DFT results

Within HSE06, tristrontium silicate (Sr3SiO5) in P-43m, No. 215 is found to have a calculated smallest direct gap of 4.521 eV.
Within LAK, AlCo5Ta2 in C222, No. 21 (remark: doubtful: it includes the strain energy of another functional's geometry) is found to have a ΔEf of 0.01 eV/atom.
Li3PTeSe3 in Cm (-0.75% biaxial strain in the (100) plane) was studied in HSE06, where its calculated bandgap energy equals 2.48 eV.
Within r²SCAN+D3(BJ), Br4GaHg in P-1, No. 2 (P = 4.5 GPa) is found to have a longest center-to-vertex distance in the Hg coordination polyhedron of 2.628 angstrom and a ΔV/V0 of -16.91 %.
HfSi6V2 in C222, No. 21 was studied in MS-PBEl, where its average DOS within approximately ±0.2 eV of the Fermi level equals 0.290 states/eV per atom.
Within r2SCAN, CaScSe2 in P4/mmm is found to have an average DOS within approximately ±0.2 eV of the Fermi level of 0.419 states/eV per atom, a mean magnitude of the group velocity on the Fermi surface of 5.544 10⁵ m/s, a VRH shear modulus G of 45.11 GPa, a polycrystalline Young's modulus (Hill) of 110.5 GPa, a single-crystal elastic constant C11 of 121.8 GPa and a single-crystal elastic constant C12 of 61.07 GPa.
Br6InRh in C2, No. 5 was studied in PET-OMat-S+D3(BJ) (machine-learned potential), where its ΔEf equals -0.93 eV/atom.
Within PET-MAD-S 1.6 (machine-learned potential), AsCuS2 in Pnma, No. 62 is found to have a ΔEf of -0.25 eV/atom.